Within HISS, silicon incorporated on the hafnium sublattice (SiHf) in ordered Hf0.5Zr0.5O2 [#7] (μ_tot(q = +1) = 1 μB, μ_tot(q = 0) = 0 μB) (remark: it has rearranged away from the named sites; such barriers missed their lab check, and real ones can be far lower) is found to have a classical capture barrier from the configuration-coordinate curves (electron capture at charge +1) of 1.96 eV and a Marcus capture barrier (electron capture at charge +1) of 1.67 eV. Within DFT-r2SCAN, Ca on Hf's site next to a vacancy of O in monoclinic HfO2 [P21/c] (on the O site with 3 Hf neighbours at a mean 2.08 Å, net spin 0 μB at charge +2 and 1 μB at charge +1, in a metastable form at charge +1) (remark: one charge is never the lowest (negative U); the carrier changes its orbital on the way; one vibration describes it poorly; the host also self-traps holes; such barriers missed their lab check, and real ones can be far lower) is found to have a classical capture barrier from the configuration-coordinate curves (hole capture at charge +1) of 0.85 eV. C on Si's site next to interstitial Cl in diamond cubic Si [Fd-3m] (net spin 1 μB at charge 0 and 0 μB at charge -1, in a metastable form at charge -1) was studied in DD-r2SCAN (remark: one charge would lose its carrier to a band; such barriers missed their lab check, and real ones can be far lower), where its classical capture barrier from the configuration-coordinate curves (electron capture at charge 0) equals 0.05 eV and its Marcus capture barrier (electron capture at charge 0) equals 0.05 eV. Within HISS, copper incorporated on the gallium sublattice (CuGa) in GaAs (μ_tot(q = -1) = 1 μB, μ_tot(q = -2) = 0 μB) (remark: from an extrapolated curve; such barriers missed their lab check, and real ones can be far lower) is found to have a classical capture barrier from the configuration-coordinate curves (hole capture at charge -2) of 0.57 eV. Magnesium incorporated on the tin sublattice (MgSn) in rutile SnO2 [#136] (μ_tot(q = 0) = 2 μB, μ_tot(q = -1) = 1 μB) was studied in DD-r2SCAN (remark: the carrier changes its orbital on the way; from an extrapolated curve; such barriers missed their lab check, and real ones can be far lower), where its classical capture barrier from the configuration-coordinate curves (electron capture at charge 0) equals 0.17 eV and its classical capture barrier from the configuration-coordinate curves (hole capture at charge -1) equals 0.03 eV. The arsenic–phosphorus complex (AsSi–PC) in 4H-SiC (C at the h site, Si at the k site, total moment 0 μB for q = +2 and 1 μB for q = +1, metastable geometry for q = +2) was studied in DFT-r2SCAN (remark: the same atoms are lower as another defect; one charge is never the lowest (negative U); the pair isn't bound at some charges; such barriers missed their lab check, and real ones can be far lower), where its classical capture barrier from the configuration-coordinate curves (hole capture at charge +1) equals 0.76 eV. Rh on In's site in zinc-blende InP [F-43m] (net spin 1 μB at charge +1 and 2 μB at charge 0) was studied in HISS (remark: the spin is unsure; from an extrapolated curve; such barriers missed their lab check, and real ones can be far lower), where its classical capture barrier from the configuration-coordinate curves (electron capture at charge +1) equals 1.00 eV and its classical capture barrier from the configuration-coordinate curves (hole capture at charge 0) equals 0.10 eV. Within DD-r2SCAN, F on O's site in ZrSiO4 [I41/amd] (net spin 0 μB at charge +1 and 1 μB at charge 0) (remark: one charge is never the lowest (negative U); the carrier changes its orbital on the way; from an extrapolated curve; such barriers missed their lab check, and real ones can be far lower) is found to have a classical capture barrier from the configuration-coordinate curves (electron capture at charge +1) of 0.02 eV. Within DD-r2SCAN, germanium incorporated on the lanthanum sublattice (GeLa) in hexagonal La2O3 (μ_tot(q = +1) = 0 μB, μ_tot(q = 0) = 1 μB) (remark: one charge is never the lowest (negative U); from an extrapolated curve; such barriers missed their lab check, and real ones can be far lower) is found to have a classical capture barrier from the configuration-coordinate curves (electron capture at charge +1) of 0.01 eV and a Marcus capture barrier (electron capture at charge +1) of 0.02 eV. Within DD-r2SCAN, nitrogen incorporated on the oxygen sublattice (NO) in anatase TiO2 [#141] (total spin moment of 1 μB in the +6 charge state and 0 μB in the +5 charge state, with a metastable structure in the +6 charge state) (remark: it has rearranged away from the named sites; one charge is never the lowest (negative U); an unsure charge correction; the carrier changes its orbital on the way; from an extrapolated curve; such barriers missed their lab check, and real ones can be far lower) is found to have a classical capture barrier from the configuration-coordinate curves (electron capture at charge +6) of 0.54 eV and a Marcus capture barrier (electron capture at charge +6) of 0.88 eV. Within HISS, sodium incorporated on the magnesium sublattice (NaMg) in MgO (μ_tot(q = 0) = 1 μB, μ_tot(q = -1) = 0 μB) (remark: from an extrapolated curve; such barriers missed their lab check, and real ones can be far lower) is found to have a classical capture barrier from the configuration-coordinate curves (hole capture at charge -1) of 0.06 eV and a Marcus capture barrier (hole capture at charge -1) of 0.07 eV. Ag on Zr's site in monoclinic ZrO2 [P21/c] (net spin 0 μB at charge -1 and 1 μB at charge -2) was studied in HISS (remark: such barriers missed their lab check, and real ones can be far lower), where its classical capture barrier from the configuration-coordinate curves (electron capture at charge -1) equals 1.14 eV and its Marcus capture barrier (electron capture at charge -1) equals 1.04 eV.